First-principles data

We ran r2SCAN on CaPdAl (Imma) and found that its energy width ΔE of the hyperbolic window is 0.00 eV and its interband ε2 averaged over 800–2500 nm is 35.

When La2Pd2Au (P4/mbm) is calculated with r2SCAN, the energy width ΔE of the hyperbolic window is 0.00 eV and the interband ε2 averaged over 800–2500 nm is 33.

When SrAg4In2Al (R-3m) is calculated with r2SCAN, the energy width ΔE of the hyperbolic window is 0.31 eV and the interband ε2 averaged over 800–2500 nm is 33.

When BaRh2Zn3 (P6/mmm) is calculated with r2SCAN, the energy width ΔE of the hyperbolic window is 0.00 eV and the interband ε2 averaged over 800–2500 nm is 30.

We ran r2SCAN on Ca3Ag3In8 (Immm) and found that its energy width ΔE of the hyperbolic window is 0.00 eV and its interband ε2 averaged over 800–2500 nm is 40.

When Zr8Sn (I4/mmm) is calculated with r2SCAN, the energy width ΔE of the hyperbolic window is 0.00 eV and the interband ε2 averaged over 800–2500 nm is 59.

We ran r2SCAN on Hf2ZrPd (P4/mmm) and found that its energy width ΔE of the hyperbolic window is 0.00 eV and its interband ε2 averaged over 800–2500 nm is 47.

We ran r2SCAN on SrPdP2 (Cmcm) and found that its energy width ΔE of the hyperbolic window is 0.00 eV and its interband ε2 averaged over 800–2500 nm is 29.